DFT results

According to r2SCAN with semicore states, an O atom (bonded to 1 In, 2 Ga and 1 Zn at 1.87 to 2.40 Å) in InGaZnO4 (amorphous, low density, 5.53 g/cm³) (quenched structure 8, no defects) (remark: such values missed their lab check; a learned potential made the glass) has a ¹⁷O quadrupolar coupling constant C_Q of 3.43 MHz. According to LAK on r2SCAN geometries, an O atom (bonded to 1 In and 3 Ga at 1.85 to 2.29 Å) in amorphous In-Ga oxide (In:Ga = 1:5) (defect-free, quenched sample 2) (remark: such values missed their lab check; a learned potential made the glass) has a ¹⁷O quadrupolar coupling constant C_Q of -3.92 MHz. According to DFT-r2SCAN, an O atom (bonded to 3 In and 1 Zn at 2.01 to 2.16 Å) in amorphous 10:1:1 indium-gallium-zinc oxide (quenched structure 1, no defects) (remark: such values missed their lab check; a learned potential made the glass) has a ¹⁷O quadrupolar coupling constant C_Q of 3.09 MHz and an electric field gradient asymmetry parameter of 0.45. According to LAK on r2SCAN geometries, an O atom (bonded to 3 Ga and 1 Zn; to 2 Ga and 1 Zn without the defect; 2.66 Å from the defect) at interstitial H (charge -1; as a hydroxyl; nearest metals Ga at 2.5 Å, Ga at 2.6 Å, Ga at 2.6 Å, Ga at 2.6 Å and In at 2.6 Å) in amorphous 1:2:1 indium-gallium-zinc oxide (remark: such values missed their lab check; a learned potential made the glass; metals trap two of the electrons, and in HSE06 such forms are almost never as stable as charge +1) has a ¹⁷O quadrupolar coupling constant C_Q of 3.81 MHz. According to DFT-r2SCAN, an O atom (bonded to 4 Ga; to 3 Ga without the defect; 2.31 Å from the defect) at an O vacancy holding one H (charge +1; as H on metal; the missing O was bonded to 3 Ga; nearest metals Ga at 1.8 Å, Ga at 2.0 Å, Ga at 2.3 Å, Ga at 3.1 Å and Ga at 3.2 Å) in non-crystalline Ga2O3 (remark: such values missed their lab check; a learned potential made the glass) has a ¹⁷O quadrupolar coupling constant C_Q of 3.36 MHz and an electric field gradient asymmetry parameter of 0.80. According to HSE06 on r2SCAN geometries, an O atom (bonded to 4 In; 3.47 Å from the defect) at an O vacancy holding one H (charge -1; as H on metal; the missing O was bonded to 3 In and 1 Ga; nearest metals In at 1.8 Å, In at 2.4 Å, Ga at 2.6 Å, In at 3.5 Å and In at 3.6 Å) in amorphous 2:1:1 indium-gallium-zinc oxide (remark: such values missed their lab check; a learned potential made the glass; it may ionize in a larger cell; metals trap two of the electrons, and in HSE06 such forms are almost never as stable as charge +1; includes a lasting rearrangement of the glass) has a ¹⁷O quadrupolar coupling constant C_Q of 4.32 MHz. According to LAK on r2SCAN geometries, an O atom (bonded to 2 In and 2 Ga; 3.95 Å from the defect) at interstitial H (charge +1; as a hydroxyl; nearest metals Ga at 2.5 Å, Zn at 2.6 Å, In at 2.7 Å, In at 2.9 Å and In at 3.1 Å) in amorphous 3:1:1 indium-gallium-zinc oxide (remark: such values missed their lab check; a learned potential made the glass) has a ¹⁷O quadrupolar coupling constant C_Q of 3.86 MHz. According to HSE06 on r2SCAN geometries, an O atom (bonded to 1 In, 1 Ga and 1 Zn at 1.83 to 2.04 Å) in amorphous 1:3:2 indium-gallium-zinc oxide (quenched structure 5, no defects) (remark: such values missed their lab check; a learned potential made the glass) has a ¹⁷O quadrupolar coupling constant C_Q of -4.85 MHz. According to LAK on r2SCAN geometries, an O atom (bonded to 4 In; 3.70 Å from the defect) at an O vacancy (charge 0; the missing O was bonded to 3 In and 1 Zn; nearest metals Zn at 1.9 Å, In at 2.1 Å, In at 2.2 Å, In at 2.7 Å and Zn at 3.3 Å) in amorphous In-Zn oxide (In:Zn = 1:1) (remark: such values missed their lab check; a learned potential made the glass; the structure isn't a minimum in HSE06; it may ionize in a larger cell) has a ¹⁷O quadrupolar coupling constant C_Q of 5.72 MHz. According to HSE06 on r2SCAN geometries, an O atom (bonded to 1 In and 2 Ga at 1.81 to 2.30 Å) in non-crystalline In-Ga oxide of metal composition In:Ga = 1:1 (quenched structure 2, no defects) (remark: such values missed their lab check; a learned potential made the glass) has a ¹⁷O quadrupolar coupling constant C_Q of 6.39 MHz. According to LAK on r2SCAN geometries, an O atom (bonded to 2 Ga and 2 Zn; 2.94 Å from the defect) at an O vacancy (charge +2; the missing O was bonded to 1 Ga and 3 Zn; nearest metals Zn at 2.2 Å, Zn at 2.4 Å, Ga at 2.4 Å, Zn at 2.6 Å and Ga at 3.1 Å) in amorphous In-Ga-Zn oxide (In:Ga:Zn = 1:1:4) (remark: such values missed their lab check; a learned potential made the glass) has a ¹⁷O quadrupolar coupling constant C_Q of 3.22 MHz. At the HSE06 on r2SCAN geometries level, an O atom (bonded to 1 In and 2 Ga; 3.44 Å from the defect) (the higher in coupling of 2 such) at an O vacancy (charge +2; the missing O was bonded to 1 In and 2 Ga; nearest metals Ga at 1.7 Å, Ga at 1.9 Å, In at 2.2 Å, In at 3.2 Å and Ga at 3.5 Å) in amorphous In-Ga oxide (In:Ga = 1:2) (remark: such values missed their lab check; a learned potential made the glass) shows a ¹⁷O quadrupolar coupling constant C_Q of 6.34 MHz.